amorphous InGaZnO$_4$ cooled from the melt at 3 K/ps, O atom (bonded to 1 Ga and 2 Zn at 1.86 to 1.98 Å), melt-quench model no. 7, without defects by LAK on r2SCAN geometries (remark: such values missed their lab check; a learned potential made the glass) -> quadrupole coupling C_Q of ¹⁷O 4.17 MHz
isolated slab with 2 metal-atom layers built from bulk ferroelectric Pca21 HfO$_2$ in the (001) orientation, polarization along c, 1 OH⁻ adsorbed on the positive surface and 1 H⁺ on the negative surface per 26 Å² cell by r2SCAN+rVV10 (remark: not checked against measurements) -> effective coordination number in cation layer 1 (counted from the polarization's positive face) 5.4, effective coordination number in cation layer 2 (counted from the polarization's positive face) 5.7